compound; symmetry; system; theory; result
Mg-Cu-Sn compound MgCuSn2; Cmcm; -; DFT-LDA; cell volume per atom 20.5 Å^3/atom
LaYScAlO6; R3; -1.5% uniaxial strain along [11-20]; HSE; calculated lowest direct band-gap energy E_dir 6.152 eV